Simulation summary

According to HSE06+D3, a sheet of C2 Ca1 F6 O6 S2 (space group R3̄) (2-layer-thick film) has a CBM depth below vacuum of 0.83 eV.
According to HSEsol, a (001) film of CrAl2 (about 12 Å thick) has a net magnetic moment μ of 1.12 Bohr magnetons per atom.
According to PBEsol, the (100) Ag1 Ga1 Sc1 surface (space group Immm) (8.9 Å thick) has a mean density of states in a window of roughly ±0.2 eV centred on EF of 0.733 states/eV per atom.
At the PBEsol level, As1 Sc5 Se4 (space group Immm) shows a Debye characteristic temperature from elastic data of 372.2 K.
At the r²SCAN level, a neutral Si monovacancy (V_Si) in inverse perovskite Ba₃SiO (40-site supercell) shows an average outward breathing displacement of the defect's nearest neighbours of 0.054 angstrom and a maximum host-atom displacement Δr_max of 0.199 angstrom.
According to PET-OMat-S (machine-learned potential), the (100) Co1 Fe1 Ni3 surface (space group I4mm) (7.4 Å thick) has a surface energy γ of 2.44 J/m².
According to MGGAC, Ag1 Sb3 (space group R3̄m) has a mean density of states in a window of roughly ±0.4 eV centred on EF of 0.479 states/eV per atom.
At the PBEsol level, Bi incorporated on the Pd sublattice (Bi_Pd) in Ge1 Ni1 Pd1 (space group P4/nmm) (1/8 substitution) shows an energy of substitution of 3.58 eV.
According to PBEsol, a neutral Ge-on-Ag antisite in BaMg2AgGe (space group I4mm) (25-atom cell) has a mean density of states in a window of roughly ±0.4 eV centred on EF of 0.393 states/eV per atom.
At the r²SCAN level, Bi1 Ni3 Sn2 (space group Cmcm) shows a volumetric mass density of 9.742 g/cm³, a mean distance to the closest neighbouring atom of 2.572 angstrom, an a-axis length of 12.04 angstrom, a b-axis length of 6.934 angstrom, a c-axis lattice parameter of 5.082 angstrom and an average distance d_avg from Bi to the 6 nearest atoms of 2.663 angstrom.
At the SOGGA level, the (100) Ba1 Ca1 Ge1 surface (space group Pnma) (8.5 Å thick) shows a work function of 3.38 eV.
At the PBEsol level, the (11-20) surface of SrAs (space group P-6m2) (12.0 Å film) (remark: doubtful) shows a mean density of states in a window of roughly ±0.2 eV centred on EF of 0.332 states/eV per atom.
According to r²SCAN, Mo substituting for Cu in CuBC4N4 (space group P-43m) (1 in 4) has a total magnetization of the cell of 1 μ_B and a largest single-site spin moment (m_max) of 0.236 μ_B.
According to PBEsol, BaTiPN (space group P4/nmm) has a cell volume per atom of 19.4 Å^3/atom.
According to LAK, the (10-10) surface of NaSrBi (space group P-62m) (21.6 Å film) has a calculated minimum direct band gap of 0.374 eV.
At the r²SCAN level, Au substituting for Ag in Ti4AgC3 (space group P63/mmc) (16.7% Au) shows an a-axis length of 3.071 angstrom, a c-axis lattice parameter of 23.83 angstrom, a doped-site bond distance d_avg, averaged over the 12 nearest neighbours of 2.991 angstrom and a per-atom volume change ΔV/V0 of -0.311 %.
At the vdW-DF level, BaSrBi4O12 (space group C2/m) shows an average electron effective mass of 0.40 mₑ.
At the BEEF-vdW level, Co1 Mg1 Pd6 (space group P4/mmm) shows a mean density of states in a window of roughly ±0.4 eV centred on EF of 1.059 states/eV per atom, a spin polarization near the Fermi level of -35.23 % and a largest single-site spin moment (m_max) of 2.008 μ_B.
At the r²SCAN level, the (100) F6 Hg1 Na1 Rb2 surface (space group I4/m) (9.2 Å thick) shows a surface energy γ of 0.39 J/m².
At the r²SCAN level, the (112̄0) Cu1 Ge1 surface (space group P6₃/mmc) (11.3 Å thick) shows a work function of 4.68 eV.
According to LDA, the (101̄0) Mg2 Pd3 Sb1 surface (space group P3̄m1) (7.8 Å thick) has a mean density of states in a window of roughly ±0.2 eV centred on EF of 0.389 states/eV per atom.
At the PBEsol+DMFT level, Al13 Mn4 Si4 (space group I4̄m2) shows a max. long-lived d moment (PM state) of 0.377 μ_B and an instantaneous d-shell moment (maximum over sites) of 1.884 μ_B.
At the HSE06 level, the (100) Cu1 Ni1 Si2 Zr1 surface (space group I4̄m2) (5.6 Å thick) shows a calculated VBM–CBM gap of 0.00 eV.
At the HISS level, the (100) N2 O1 Zr2 surface (space group I4/mmm) (8.0 Å thick) shows a calculated VBM–CBM gap of 3.98 eV.
At the PBEsol level, Cu1 Hf1 Ni2 (space group I4/mmm) shows a mean density of states in a window of roughly ±0.2 eV centred on EF of 0.387 states/eV per atom, an average band velocity magnitude at EF of 4.721 10⁵ m/s, a Voigt–Reuss–Hill shear modulus of 76.36 GPa, an E_Hill of 201.4 GPa, an elastic modulus C11 of 249.9 GPa and an elastic modulus C12 of 158.0 GPa.
At the MS1 level, In incorporated on the Ge sublattice (In_Ge) (site 3 of 3) in Ag1 Ge4 Pt3 Sr2 (space group C222) (1/12 substitution) shows a mean density of states in a window of roughly ±0.4 eV centred on EF of 0.436 states/eV per atom.
According to HSE06, the (010) C4 Hf2 Nb1 W1 surface (space group C2/m) (7.9 Å thick) has a mean density of states in a window of roughly ±0.2 eV centred on EF of 0.268 states/eV per atom.
At the PET-OMAD-S (machine-learned potential) level, the (001) B1 Cu1 Ti1 surface (space group Cmcm) (7.5 Å thick) shows a surface energy γ of 2.91 J/m².
At the LDA level, the (100) Br2 Cd1 Cl2 Rb2 surface (space group I4/mmm) (10.4 Å thick) (remark: doubtful: it includes the strain energy of another functional's geometry) shows a surface energy γ of 0.21 J/m².
At the HSE06 level, Al2 As2 Ga1 In3 P4 (space group Cm) shows an average distance d_avg from As to the 4 nearest atoms of 2.527 angstrom and an average distance d_avg from P to the 4 nearest atoms of 2.471 angstrom.
At the r2SCAN+SOC level, a neutral Ga monovacancy (V_Ga) in Ga1 Hf1 Mg1 Rh1 (space group F4̄3m) (pure-element reservoirs, 32-atom supercell) (remark: doubtful: it includes the strain energy of another functional's geometry) shows a formation energy E_f of 1.15 eV.
According to r2SCAN+SOC, the (001) surface of Au4Al (space group I4/m) (9.5 Å film) has a mean density of states in a window of roughly ±0.2 eV centred on EF of 0.340 states/eV per atom.